Calculated properties

[harmonic transition-state theory on optB88-vdW//rev-vdW-DF2] NH3* → NH2* + H* on Ru(10-15) precovered with 2.2 tmm nm⁻², 1.35 nm² cell, tmm: trimethylenemethane (remark: the same calculation in rev-vdW-DF2 missed its lab check on clean surfaces' barriers; the layer has a lower arrangement that the search missed; counts from the reactant's rearranged layer; the top may be too high, as its layer is in a higher form than the reactant's; the search may have missed a lower arrangement of the layer; any barrier to entering the layer is left out): log10(reaction probability per collision from the gas) at 300 °C, site blocking by the layer ignored = -0.8
[harmonic transition-state theory on RPBE//rev-vdW-DF2] SiH2Cl2* → SiHCl2* + H* on Si-terminated C54-TiSi2(111) with preadsorbed CH3CH(CH3)O at 4.4 nm⁻², 1.36 nm² cell (remark: the layer has a lower arrangement that the search missed; the surface itself rearranges; counts from the reactant's rearranged layer; the top may be too high, as its layer is in a higher form than the reactant's; the search may have missed a lower arrangement of the layer; getting through the layer probably has a higher barrier): log10(reaction probability per collision from the gas) at 300 °C, site blocking by the layer ignored = -24.9
[harmonic transition-state theory on rev-vdW-DF2] the reaction IrH(PF3)4* → Ir(PF3)4* + H* on Ir(111) precovered with 3.7 N per nm², 1.61 nm² cell (remark: this method missed its lab check on clean surfaces' barriers; the barrier may be too low, as DFT didn't follow the whole path; any barrier to entering the layer is left out): log10(reaction probability per collision from the gas) at 300 °C, site blocking by the layer ignored = -4.4
[harmonic transition-state theory on rev-vdW-DF2] cleavage of RuCl4* into RuCl3* + Cl* on a RuAl(100) slab terminated by Al and pre-covered by 2.8 CH3CH(CH2)CH3 per nm², 1.07 nm² cell (remark: this method missed its lab check on clean surfaces' barriers; may be too fast, as any rise to the separated fragments isn't counted): log10(reaction probability per collision from the gas) at 300 °C, site blocking by the layer ignored = 0.0
[harmonic transition-state theory on RPBE//rev-vdW-DF2] MoOF4* → MoF4* + O* on Mo(110) precovered with 10.7 F/nm², 1.12 nm² cell (remark: the layer has a lower arrangement that the search missed; the layer rearranges into a higher form than its reference, and a lower one may exist; the barrier may be far too high, as the top wasn't joined to the reactant; no saddle, as the path falls straight to the products; may be too fast, as any rise to the separated fragments isn't counted): log10(reaction probability per collision from the gas) at 300 °C, site blocking by the layer ignored = -5.7
[harmonic transition-state theory on RPBE//rev-vdW-DF2] reaction NiCp(NO)* → Ni(NO)* + (Cp)* on Al/Ni-terminated NiAl(110) precovered with 4.3 C2H5 per nm², 0.94 nm² cell (remark: the layer rearranges into a higher form than its reference, and a lower one may exist; a lower path may have been missed; only an estimate, as no saddle converged; may be too fast, as any rise to the separated fragments isn't counted): log10(reaction probability per collision from the gas) at 300 °C, site blocking by the layer ignored = -31.3
[harmonic transition-state theory on optB88-vdW//rev-vdW-DF2] reaction SiH3CH3* → SiH2CH3* + H* on Si-terminated IrSi(011) (axes b < a < c) precovered with 4.4 PF3 per nm², 1.57 nm² cell (remark: the same calculation in rev-vdW-DF2 missed its lab check on clean surfaces' barriers; any barrier to entering the layer is left out): log10(reaction probability per collision from the gas) at 300 °C, site blocking by the layer ignored = -3.7
[harmonic transition-state theory on rev-vdW-DF2] elementary step (CH3)3CNH2(ad) → CH3C(CH2)(CH3)NH2(ad) + H(ad) on acac-modified Rh(111) (ligand density 1.9 nm⁻²), 1.57 nm² cell, acac: acetylacetonate (remark: this method missed its lab check on clean surfaces' barriers; any barrier to entering the layer is left out; may be too fast, as any rise to the separated fragments isn't counted): log10(reaction probability per collision from the gas) at 300 °C, site blocking by the layer ignored = 0.0
[harmonic transition-state theory on r2SCAN+rVV10//rev-vdW-DF2] Si3H8(a) → SiH3SiH2(a) + SiH3(a) on Si-terminated NbSi2(10-12) with 7.8 adsorbed CH3 per nm², 1.53 nm² cell (remark: the same calculation in rev-vdW-DF2 missed its lab check on clean surfaces' barriers; the saddle has no imaginary mode on a rigid slab; the surface itself rearranges; the layer rearranges into a higher form than its reference, and a lower one may exist; may include a further rebuilding of the surface; further bonds break past the saddle): log10(reaction probability per collision from the gas) at 300 °C, site blocking by the layer ignored = -13.4
[harmonic transition-state theory on r2SCAN+rVV10//rev-vdW-DF2] elementary step RhF6* → F* + RhF5* on an Si-terminated MnP-type RhSi(011) slab (lattice setting b < a < c) carrying 12.6 preadsorbed Si per nm², 1.58 nm² cell (remark: the same calculation in rev-vdW-DF2 missed its lab check on clean surfaces' barriers; the surface itself rearranges; the layer rearranges into a higher form than its reference, and a lower one may exist; the search may have missed a lower arrangement of the layer; no saddle was found on the path; may be too fast, as any rise to the separated fragments isn't counted; further bonds break past the saddle): log10 of the fraction of gas-phase collisions with the surface that lead to reaction at 300 °C = 0.0
[harmonic transition-state theory on r2SCAN+rVV10//rev-vdW-DF2] surface reaction SiH3Cl* → SiH3* + Cl* over CoSi(100) (Co/Si termination) at an iPr-dad coverage of 0.6 per nm², 1.56 nm² cell, iPr-dad: 1,4-diisopropyl-1,4-diazabutadiene (remark: the same calculation in rev-vdW-DF2 missed its lab check on clean surfaces' barriers; the slab's lower magnetic state isn't used): log10(reaction probability per collision from the gas) at 300 °C, site blocking by the layer ignored = 0.0
[harmonic transition-state theory on rev-vdW-DF2] the reaction WOCl4* → WCl4* + O* on Si-terminated tetragonal WSi2(112) precovered with 5.6 I per nm², 1.24 nm² cell (remark: this method missed its lab check on clean surfaces' barriers; the layer has a lower arrangement that the search missed; the barrier may be too high, as the path starts above the reactants' lowest state; the surface itself rearranges; the layer rearranges into a higher form than its reference, and a lower one may exist; may include a further rebuilding of the surface; may be too fast, as any rise to the separated fragments isn't counted): log10(reaction probability per collision from the gas) at 300 °C, site blocking by the layer ignored = -10.6
[harmonic transition-state theory on optB88-vdW//rev-vdW-DF2] surface reaction SiH4_ad → SiH3_ad + H_ad on Si-terminated TaSi2(10-12) in the presence of 17.7 coadsorbed Ta per nm², 1.53 nm² cell (remark: the same calculation in rev-vdW-DF2 missed its lab check on clean surfaces' barriers; the layer has a lower arrangement that the search missed): log10 of the fraction of gas-phase collisions with the surface that lead to reaction at 300 °C = 0.0
[harmonic transition-state theory on optB88-vdW//rev-vdW-DF2] reaction Ni(iPr-dad)2* → Ni(CH3CH(CH3)NCHCHNC(CH3)CH3)(iPr-dad)* + H* on Ni/Si-terminated NiSi(111) precovered with 2.6 H per nm², 1.54 nm² cell, iPr-dad: 1,4-diisopropyl-1,4-diazabutadiene (remark: the same calculation in rev-vdW-DF2 missed its lab check on clean surfaces' barriers; any barrier to entering the layer is left out; may be too fast, as any rise to the separated fragments isn't counted): log10(reaction probability per collision from the gas) at 300 °C, site blocking by the layer ignored = 0.0
[harmonic transition-state theory on RPBE//rev-vdW-DF2] reaction Si2Cl6* → 2 SiCl3* on Si-terminated CoSi2(111) precovered with 3.4 (Cp) per nm², 1.49 nm² cell (remark: the layer rearranges into a higher form than its reference, and a lower one may exist; the search may have missed a lower arrangement of the layer; the barrier may be too low, as DFT didn't follow the whole path; DFT didn't follow the whole path; may be too fast, as any rise to the separated fragments isn't counted): log10(reaction probability per collision from the gas) at 300 °C, site blocking by the layer ignored = -52.8
[harmonic transition-state theory on RPBE//rev-vdW-DF2] reaction ScCp2Cl* → Sc(cyclo[CCHCHCHCH])CpCl* + H* on Al/Sc-terminated Al3Sc(111) precovered with 2.5 (Cp) per nm², 2.03 nm² cell (remark: the surface itself rearranges; any barrier to entering the layer is left out; may be too fast, as any rise to the separated fragments isn't counted): log10(reaction probability per collision from the gas) at 300 °C, site blocking by the layer ignored = -23.9
[harmonic transition-state theory on optB88-vdW//rev-vdW-DF2] reaction Ti(N(CH3)2)2Cl2* → Ti(N(CH3)2)2Cl* + Cl* on Al-terminated Al3Ti(110) precovered with 17.1 H per nm², 1.4 nm² cell (remark: the same calculation in rev-vdW-DF2 missed its lab check on clean surfaces' barriers; the barrier may be far too high, as the path may not begin at the reactant's lowest pose; the layer rearranges into a higher form than its reference, and a lower one may exist; the search may have missed a lower arrangement of the layer; any barrier to entering the layer is left out; may be too fast, as any rise to the separated fragments isn't counted): log10(reaction probability per collision from the gas) at 300 °C, site blocking by the layer ignored = 0.0
[harmonic transition-state theory on optB88-vdW//rev-vdW-DF2] MoCl5* dissociation into MoCl4* and Cl* on the Si-terminated (112) surface of tetragonal MoSi2 with 5.6 preadsorbed I atoms per nm², 1.24 nm² cell (remark: the same calculation in rev-vdW-DF2 missed its lab check on clean surfaces' barriers; the surface itself rearranges; the layer rearranges into a higher form than its reference, and a lower one may exist; the search may have missed a lower arrangement of the layer; any barrier to entering the layer is left out): log10(reaction probability per collision from the gas) at 300 °C, site blocking by the layer ignored = 0.0
[harmonic transition-state theory on r2SCAN+rVV10//rev-vdW-DF2] the reaction PtF6* → PtF5* + F* on Si-terminated PtSi(011) (axes b < a < c) precovered with 2.5 H per nm², 1.58 nm² cell (remark: the same calculation in rev-vdW-DF2 missed its lab check on clean surfaces' barriers; any barrier to entering the layer is left out; may be too fast, as any rise to the separated fragments isn't counted; further bonds break past the saddle): log10(reaction probability per collision from the gas) at 300 °C, site blocking by the layer ignored = 0.0
[harmonic transition-state theory on optB88-vdW//rev-vdW-DF2] reaction AlH(CH3)2* → AlH(CH3)* + CH3* on Al-terminated γ-TiAl(110) precovered with 3.7 CH3CH(CH3)O per nm², 1.37 nm² cell (remark: the same calculation in rev-vdW-DF2 missed its lab check on clean surfaces' barriers; the layer rearranges into a higher form than its reference, and a lower one may exist; the search may have missed a lower arrangement of the layer; the barrier may be far too high, as the top wasn't joined to the reactant; any barrier to entering the layer is left out; no saddle, as the path falls straight to the products; further bonds break past the saddle): log10(reaction probability per collision from the gas) at 300 °C, site blocking by the layer ignored = -1.1